First-principles data

Formula & Case & Functional & Remark & Migration barrier over 10 Å from the lowest-energy site [eV] \\
\hline
amorphous HfO$_2$ with one added Zr atom & q = +4, cell-to-cell mean & r2SCAN & not checked against measurements; a learned potential made the glass; a saddle is unconfirmed; a lower path may be missing & 5.90 \\
an extra Rh atom in hydrogenated amorphous silicon carbonitride (SiCN:H) with 21% H & charge 0, mean over cells & DD-PBE0 on r²SCAN geometries & not checked against measurements; the glass is a bond-switching model; the guest binds to a flaw of the glass in some cells; a saddle is unconfirmed & 2.71 \\
amorphous Ge$_2$As$_3$Se$_5$ with one added Al atom & q = +1, cell-to-cell mean & PBEsol on r²SCAN geometries & not checked against measurements; a learned potential made the glass; a saddle is unconfirmed; the guest binds to a flaw of the glass in some cells; a lower path may be missing & 2.46 \\
an extra Au atom in amorphous Si3N4 & charge +1, mean over cells & r2SCAN & not checked against measurements; a learned potential made the glass; the guest binds to a flaw of the glass in some cells; a lower path may be missing & 3.87 \\
one Mn interstitial in organosilicate glass (SiCOH) with one CH3 per Si & q = +1, cell-to-cell mean & HSE06 on r²SCAN geometries & not checked against measurements; the glass is a bond-switching model & 0.98 \\
an extra Ti atom in amorphous Ga2O3 & charge +4, mean over cells & DD-PBE0 on r²SCAN geometries & not checked against measurements; a learned potential made the glass; a lower path may be missing & 5.25 \\
amorphous Y$_2$O$_3$ with one added K atom & q = +1, cell-to-cell mean & r²SCAN+rVV10 on r²SCAN geometries & not checked against measurements; a learned potential made the glass & 3.10 \\
amorphous HfO$_2$ with one added Au atom & q = +1, cell-to-cell mean & r²SCAN+rVV10 on r²SCAN geometries & not checked against measurements; a learned potential made the glass; may be too low, as a lower state was found; a lower path may be missing & 3.12 \\
amorphous Zr$_2$Al$_2$O$_7$ with one added Ir atom & q = 0, cell-to-cell mean & r2SCAN & not checked against measurements; a learned potential made the glass & 2.36 \\
single Fe atom inserted into an amorphous SiCN:H network with 39 at.% H & q = 0, cell-to-cell mean & r2SCAN & not checked against measurements; the glass is a bond-switching model; charge or spin leaves the guest in some cells; an electronic state is unsure & 2.47 \\
an extra Mo atom in amorphous Hf2Si2O5N2 & charge 0, mean over cells & DD-PBE0 on r²SCAN geometries & not checked against measurements; a learned potential made the glass & 2.57 \\
single Mo interstitial in bond-switching amorphous SiO$_2$ of ordinary density & q = 0, cell-to-cell mean & r²SCAN+rVV10 on r²SCAN geometries & not checked against measurements; the glass is a bond-switching model & 2.12 \\
amorphous Ga$_2$O$_3$ with one added Ir atom & q = +2, cell-to-cell mean & r²SCAN+rVV10 on r²SCAN geometries & not checked against measurements; a learned potential made the glass; charge or spin leaves the guest in some cells; a lower path may be missing; the glass settles at the lowest site, which raises the barrier & 4.09 \\
amorphous MgAl$_2$O$_4$ with one added Ru atom & q = 0, cell-to-cell mean & DD-PBE0 on r²SCAN geometries & not checked against measurements; a learned potential made the glass; an electronic state is unsure & 3.04 \\
amorphous Ta$_3$N$_5$ with one added Sn atom & q = +4, cell-to-cell mean & DD-PBE0 on r²SCAN geometries & not checked against measurements; a learned potential made the glass & 5.20 \\
interstitial Mg atom in hydrogenated amorphous carbon (a-C:H) containing 36 at.% H & q = 0, cell-to-cell mean & r2SCAN & not checked against measurements; the glass is a bond-switching model; a lower path may be missing; the glass settles at the lowest site, which raises the barrier & 2.44 \\
amorphous HfO$_2$ with one added Y atom & q = +3, cell-to-cell mean & DD-PBE0 on r²SCAN geometries & not checked against measurements; a learned potential made the glass; a lower path may be missing; the glass settles at the lowest site, which raises the barrier & 5.08 \\
amorphous CaMgSi$_2$O$_6$ with one added K atom & q = 0, cell-to-cell mean & r2SCAN & not checked against measurements; a learned potential made the glass; charge or spin leaves the guest in some cells; a lower path may be missing & 2.11 \\
an extra Ir atom in amorphous ZrO2 & charge +1, mean over cells & HSE06 on r²SCAN geometries & not checked against measurements; a learned potential made the glass; a saddle is unconfirmed & 3.30 \\
an extra Ir atom in amorphous MgSiO3 & charge 0, mean over cells & HSE06 on r²SCAN geometries & not checked against measurements; a learned potential made the glass & 2.39 \\
an extra Sc atom in amorphous Si2N2O & charge +1, mean over cells & PBEsol on r²SCAN geometries & not checked against measurements; a learned potential made the glass; a lower path may be missing; the guest binds to a flaw of the glass in some cells; the glass settles at the lowest site, which raises the barrier & 3.56 \\
amorphous GeS$_2$ with one added Ni atom & q = 0, cell-to-cell mean & r2SCAN & not checked against measurements; a learned potential made the glass; the guest binds to a flaw of the glass in some cells; charge or spin leaves the guest in some cells & 1.64 \\
an extra Ag atom in amorphous silicon oxycarbide with 9% C and no H & charge 0, mean over cells & HSE06 on r²SCAN geometries & not checked against measurements; the glass is a bond-switching model; a lower path may be missing & 1.00 \\
interstitial Ag in a-SiOₓ with stoichiometry parameter x = 1.5 & q = +1, cell-to-cell mean & DD-PBE0 on r²SCAN geometries & not checked against measurements; the glass is a bond-switching model & 0.32 \\